Calculated properties

Crystal & Symmetry & Case & Functional & Remark & Result \\
\hline
ZrRhAs & Pnma & (010) surface, 7.8 Å film & r2SCAN+D3(BJ)+SOC & doubtful: it includes the strain energy of another functional's geometry & surface energy 2.42 J/m2 \\
stibnite Sb$_{2}$S$_{3}$ & Pnma & C substitutional on S (2-fold site), substituted fraction x = 1/24 & rVV10 & doubtful & net spin moment of the cell 0.225 μB; largest spin moment on one atom 0.281 μB \\
Ag4TeSe3S2 & Cm & - & WC & - & density of states within about 0.4 eV of the Fermi level 0.473 states/eV per atom \\
Mg$_{2}$CdZnO$_{4}$ & P3m1 & (11$\bar{2}$0) surface plane, 5.0 Å thick & DFT (PBEsol) & - & ionization energy 5.59 eV \\
Mn$_{2}$NiGe & P4/mmm & - & r2SCAN meta-GGA & - & density of states within about 0.4 eV of the Fermi level 0.615 states/eV per atom; spin polarisation near the Fermi level -18.80 %; largest spin moment on one atom 3.755 μB \\
B20 CoSi & P2$_{1}$3 & Au substitutional on Si, substituted fraction x = 1/16 & DFT (PBEsol) & - & largest spin moment on one atom 0.110 μB \\
B2 NiMn & Pm$\bar{3}$m & Fe substitutional on Mn, substituted fraction x = 1/16 & r2SCAN meta-GGA & - & density of states within about 0.4 eV of the Fermi level 0.573 states/eV per atom; spin polarisation near the Fermi level -46.59 %; net spin moment of the cell 75.56 μB; largest spin moment on one atom 3.874 μB \\
Ga$_{6}$PSb$_{5}$ & Pm & neutral vacancy on the Ga sublattice (site 2 of 6), 24-site supercell & DFT-LDA & - & density of states within about 0.4 eV of the Fermi level 0.326 states/eV per atom \\
ZnVAlO4 & Imma & neutral Al-on-Zn antisite, 28-atom cell & SOGGA & - & density of states within about 0.4 eV of the Fermi level 0.296 states/eV per atom; spin polarisation near the Fermi level 98.77 %; net spin moment of the cell 9 μB; largest spin moment on one atom 2.039 μB \\
Na$_{4}$HgP$_{2}$ & R$\bar{3}$m & (11$\bar{2}$0) surface plane, 5.0 Å thick & DFT (PBEsol) & - & electron affinity 2.19 eV \\
Ti$_{4}$VAl & Amm2 & - & r2SCAN meta-GGA & - & bulk modulus 126 GPa \\
MnCoPt$_{2}$Ni$_{2}$ & P2/m & - & r2SCAN meta-GGA & - & density of states within about 0.2 eV of the Fermi level 0.651 states/eV per atom; spin polarisation near the Fermi level -44.46 %; largest spin moment on one atom 3.815 μB \\
Fe$_{5}$Si$_{3}$ & P6$_{3}$/mcm & Li substitutional on Fe (8-fold site), 5% Li-doped & DFT (PBEsol) & - & lattice constant a 6.603 Å; lattice constant c 4.606 Å; mean distance from the doped site to its 8 nearest neighbours 2.330 Å; change in volume per atom -0.582 % \\
KRhF$_{6}$ & - & (11$\bar{2}$0) thin film, ca. 8 Å thick, outermost fluorine exchanged for bromine & HSE06 hybrid DFT & doubtful: a missing or small moment may come from starting with too little spin, or none & theoretical smallest direct gap 1.143 eV \\
Pb4Cd3Te2SSe4 & Cm & - & MS-B86bl & doubtful: the gap is so narrow that the bands may be inverted & hole mass (harmonic mean over directions) 0.206 m_e \\
TiSnPt2S8 & P3m1 & neutral Sn interstitial, 36-atom cell & PBEsol0 & doubtful & largest spin moment on one atom 0.384 μB \\
Ba3LaS4 & P2/c & - & DFT (PBEsol) & - & bulk modulus 55 GPa \\
InGa$_{3}$N$_{4}$ & Pmm2 & neutral vacancy on the Ga sublattice (site 1 of 2), 32-site supercell & DD-RSH-CAM & - & theoretical gap between filled and empty levels 1.441 eV; net spin moment of the cell 3 μB; largest spin moment on one atom 0.722 μB \\
FePtPdNi$_{5}$ & P4/mmm & Mn substitutional on Fe, substituted fraction x = 1/4 & r2SCAN meta-GGA & - & density of states within about 0.4 eV of the Fermi level 0.900 states/eV per atom; spin polarisation near the Fermi level -58.73 %; net spin moment of the cell 29.87 μB; largest spin moment on one atom 3.696 μB \\
Ba$_{3}$Zn$_{4}$Ga$_{2}$ & C2/m & Ge substitutional on Ga, 25% Ge-doped & r2SCAN+D3(BJ)+SOC & - & density of states within about 0.4 eV of the Fermi level 0.734 states/eV per atom \\
Cu$_{2}$B$_{2}$S$_{3}$Se & C2 & Pd substitutional on Cu, substituted fraction x = 1/8 & DFT-LDA & doubtful & net spin moment of the cell 0.001 μB; largest spin moment on one atom 0.000 μB \\
MgHgSe$_{2}$ & I$\bar{4}$2d & neutral vacancy on the Mg sublattice, 32-site supercell & r2SCAN meta-GGA & - & mean outward shift of the defect site's first shell of neighbours -0.170 Å; largest shift of a host atom 0.172 Å \\
Hf$_{2}$Zr$_{2}$CN & Cmmm & O substitutional on N, substituted fraction x = 1/4 & SevenNet-l3i5 (machine-learned potential) & - & substitution energy -1.23 eV \\
CsSnSb & P6$_{3}$mc & Si substitutional on Sb, substituted fraction x = 1/8 & DFT (PBEsol) & - & theoretical widest gap near the Fermi level 0.290 eV; theoretical gap between filled and empty levels 0.000 eV \\